Calculated properties

Ir₂MgSn₂ (space group P-3m1), +1.5% biaxial strain in the (11-20) plane, other dimensions held by PET-OMat-S (machine-learned potential) => lowest optical phonon frequency at Γ (imaginary shown as negative) 65.49 cm-1